Computed values

Q: What does r²SCAN give for the (211) surface of tetragonal Dy3PaNi4B16 (I-4m2) (no spin)?
A: The surface energy per unit area is 2.41 J/m^2.

Task: estimate the r2SCAN+rVV10 result for the (001) surface of orthorhombic HgZn2AsI3 (Pmm2) (remark: may be polar).
Answer: surface energy per unit area 0.33 J/m^2

Task: estimate the GGA-PBEsol result for the (10-10) surface of hexagonal SrAg4Au (P-6m2).
Answer: surface energy per unit area 0.89 J/m^2

Task: estimate the r2SCAN+U result for the (201) surface of monoclinic Mg2MnNb2O8 (C2/c).
Answer: surface energy per unit area 1.14 J/m^2

Task: estimate the r²SCAN result for the (11-20) surface of trigonal Ta9WGa6C2 (P312).
Answer: surface energy per unit area 2.44 J/m^2

Q: What does r²SCAN give for the (11-21) surface of V3MoN4 (P-6m2)?
A: The surface energy per unit area is 2.94 J/m^2.

Q: What does r2SCAN+rVV10 give for the (1-10) surface of triclinic Ga3OCl5 (P-1)?
A: The surface energy per unit area is 0.14 J/m^2.

Task: estimate the r²SCAN result for the (10-11) surface of Cd5Te4S (R3m).
Answer: surface energy per unit area 0.27 J/m^2